Calculated properties

According to r2SCAN, La4GaC [Cmc21] has a d(log moment)/d(log volume) of 4.98 and a bulk modulus B of 37.8 GPa.

According to r2SCAN, rhombohedral MgNi4Sn2Y [R-3m] has a n(Sn 5p) per atom summed over filled states of 3.3 and a mean energy of the filled tin 5p states measured from the Fermi level of -3.69 eV.

At the r2SCAN level, trigonal Ba3Bi2MgO9 [P-3m1] shows an average Bader volume of Ba of 22.5 Å³, an average Bader volume of Bi of 12.0 Å³, an average Bader volume of Mg of 4.7 Å³ and an average Bader volume of O of 13.9 Å³.

According to r2SCAN+U, orthorhombic Cl2MnO6Rb2V2 [Iba2] has a magnitude of CQ(Mn) of 66.8 MHz, a highest zero-field quadrupole resonance frequency of the Mn nuclei of 19.5 MHz, an EFG Vzz (V) of -3.93 ×10²¹ V/m², an electric field gradient asymmetry η at the vanadium nucleus of 0.95, a magnitude of CQ(V) of 4.94 MHz and a highest zero-field quadrupole resonance frequency of the V nuclei of 0.956 MHz.

At the r2SCAN level, ternary skutterudite Ge3Ir2Se3 [R-3] shows a n(Se 4p) per atom summed over filled states of 4.3 and a centroid of the occupied Se 4p PDOS (E_VBM = 0) of -4.01 eV.

At the r2SCAN+rVV10 shifted to the HSE06 gap level, hexagonal CsSbSn [P6_3mc] shows a refractive index in the long-wavelength limit of 3.24, a clamped-ion dielectric permittivity ε(∞) of 10.5, an index of refraction at 589 nm of 3.82, a birefringence in the long-wavelength limit of 0.347, an optical anisotropy Δn (589 nm) of 1.042 and a lowest photon energy with direct absorption coefficient α_dir ≥ 1 μm⁻¹ of 0.72 eV.

At the r2SCAN+U level, tetragonal F6MnNaSc [P4_2nm] shows a density of states effective mass for electrons of 1.3 mₑ, an effective density of states at the conduction band edge at room temperature of 3.8e+19 cm⁻³, an energy separation to the next conduction band of the same spin of 0.01 eV, an absolute energy difference between the majority- and minority-spin conduction band edges of 0.09 eV, a hole effective mass of 9.5 mₑ and a hole density-of-states effective mass of 14 mₑ.

According to r2SCAN+rVV10, tetragonal Br7Ca2Cs2K [I4/mmm] has a conduction-band effective mass of 0.39 mₑ.

At the r2SCAN level, trigonal Ag3Li17Sn6 [P31m] shows a plasma frequency of 4.18 eV, a root-mean-square Fermi velocity of 6.79 ×10⁵ m/s, a ρ0λ product of 20.9 ×10⁻¹⁶ Ω m², a smallest principal plasma frequency of 2.41 eV, a largest principal value of ωp of 4.83 eV and a ρλ product along the best axis of 16.5 ×10⁻¹⁶ Ω m².

At the r2SCAN+rVV10 shifted to the HSE06 gap level, monoclinic K2S6Sc2Zr [C2/m] shows a calculated E_onset − Eg of 0.74 eV, a lowest photon energy with direct absorption coefficient α_dir ≥ 10 μm⁻¹ of 3.27 eV, a linear absorption coefficient (direct transitions, 589 nm) of 0.00 per μm and a photovoltaic efficiency limit of a 0.5 μm film from direct optical transitions of 2.1 %.

At the r2SCAN shifted to the HSE06 gap level, xenotime erbium(III) phosphate (remark: 4f levels left out) shows a lowest photon energy with direct absorption coefficient α_dir ≥ 1 μm⁻¹ of 8.34 eV, a calculated E_onset − Eg of 0.25 eV, a lowest photon energy with direct absorption coefficient α_dir ≥ 10 μm⁻¹ of 8.50 eV, a linear absorption coefficient (direct transitions, 589 nm) of 0.00 per μm and a photovoltaic efficiency limit of a 0.5 μm film from direct optical transitions of 0.0 %.

According to r2SCAN, ScRh8 [I4/mmm] has a real relative permittivity (n² − k²) at 633 nm of -22 and an imaginary part of the dielectric function at 633 nm of 27.

At the r2SCAN+U level, trigonal F6Ni2Sr [P-31m] shows a dNN(Ni–F) of 2.01 angstrom and a dNN(Sr–F) of 2.43 angstrom.

At the r2SCAN level, LaRhGeN [P4/nmm] shows an average partial charge on lanthanum by Bader partitioning of 1.81 e, an average partial charge on rhodium by Bader partitioning of -0.61 e, an average partial charge on germanium by Bader partitioning of 0.51 e and an average partial charge on nitrogen by Bader partitioning of -1.72 e.

At the r2SCAN level, rhombohedral CInTi6 [R-3] shows a K0 of 125 GPa.

According to r2SCAN, orthorhombic B2CaIr2 [Fddd] has a worst-axis resistivity scaling figure of merit ρ0 × λ of 65.4 ×10⁻¹⁶ Ω m².

According to r2SCAN, monoclinic Au6Pd2Ti [C2/m] has a bare Drude plasma energy of 3.85 eV, a smallest principal Drude plasma energy ħω_p of 3.78 eV, a plasmonic figure of merit −ε′/ε″ at 633 nm of 0.15, a solar absorptance at zero transmittance of 36 %, a visible light transmittance of a 10 nm film of 13 % and a width of the energy range where the principal components of Re ε differ in sign of 0.00 eV.

At the r2SCAN+rVV10 level, triclinic C11H7O3Re [P-1] shows a calculated minimum direct band gap with spin-orbit coupling of 3.76 eV.

According to r2SCAN+U, monoclinic Mg2MoNa3O6 [C2/m] has a Néel temperature TN of 12 K, a T_MFA of 17 K, a Weiss temperature of 11 K, a bandwidth of spin-wave excitations of 16 meV, a max. magnon speed of 2.3 km s⁻¹ and a spin-wave velocity along the slowest direction of 0.87 km s⁻¹.

According to HSE06, monoclinic CoCs2Cu3F12 [C2/m] has a calculated VBM–CBM gap of 0.12 eV.

At the r2SCAN+rVV10 level, monoclinic Bi2Cs2S6U [C2/m] shows a conduction-band effective mass of 21.00 mₑ.

At the r2SCAN level, tetragonal As3La2Rh4Sn [P-4m2] shows a DOS at EF with SOC of 0.72 per eV per atom.

At the r2SCAN level, tetragonal Fe4Ni3 [I4/mmm] shows a plasma frequency of 6.26 eV, a root-mean-square Fermi velocity of 4.36 ×10⁵ m/s, a ρ0λ product of 8.43 ×10⁻¹⁶ Ω m², a smallest principal plasma frequency of 6.05 eV, a largest principal value of ωp of 6.36 eV and a ρλ product along the best axis of 7.38 ×10⁻¹⁶ Ω m².

According to r2SCAN, orthorhombic Cu3Ho2RbS5 [Cmcm] has a splitting of the top two valence bands of 0.00 eV.